Simulation summary

monolayer MoxW1−xTe2 (x = 0.5) stacked on monolayer PtTeS by r2SCAN+rVV10 with HSE06 band edges (remark: unreliable, as it has next to no gap; this method failed a lab check: barrier for holes) → valence-band edge of PtTeS above that of Mo0.5W0.5Te2 -1.059 eV
ErAs deposited on 6H-SiC(0001) by r2SCAN with HSE06 band edges (remark: this method failed its lab check; 4f levels left out) → electron Schottky barrier 1.49 eV, hole Schottky barrier 1.42 eV